Calculations on the reaction N2H4* → 2 NH2* on Mo(110) precovered with 1.7 PhEt per nm² (1.75 nm² cell, PhEt: ethylbenzene) with harmonic transition-state theory on optB88-vdW//rev-vdW-DF2 (remark: the same calculation in rev-vdW-DF2 missed its lab check on clean surfaces' barriers; the search may have missed a lower arrangement of the layer; any barrier to entering the layer is left out) yield a log10(sr) at 300 °C, with sr the reactive sticking coefficient without blocking by the layer of 0.0.

Calculations on HCN* → CH* + N* on Ru(0001) with 5.9 × 10¹⁴ N atoms/cm² present beforehand (1.02 nm² surface supercell) with harmonic transition-state theory on r2SCAN+rVV10//rev-vdW-DF2 (remark: the same calculation in rev-vdW-DF2 missed its lab check on clean surfaces' barriers; the barrier may be too high, as the path starts above the reactants' lowest state; any barrier to entering the layer is left out) yield a log10(sr) at 300 °C, with sr the reactive sticking coefficient without blocking by the layer of -3.1.

With harmonic transition-state theory on RPBE//rev-vdW-DF2, we obtain for C2H2(ads) → 2 CH(ads) on Rh(111) with 4.0 preadsorbed N atoms per nm² (1.01 nm² surface supercell) (remark: the saddle has no imaginary mode on a rigid slab; any barrier to entering the layer is left out; DFT didn't follow the whole path) a log10(sr) at 300 °C, with sr the reactive sticking coefficient without blocking by the layer of 0.0.

Calculations on the reaction O2* → 2 O* on Ir(111) precovered with 1.2 (MeCp) per nm² (1.61 nm² surface supercell) with harmonic transition-state theory on r2SCAN+rVV10//rev-vdW-DF2 (remark: the same calculation in rev-vdW-DF2 missed its lab check on clean surfaces' barriers; any barrier to entering the layer is left out) yield a log10(sr) at 300 °C, with sr the reactive sticking coefficient without blocking by the layer of 0.0.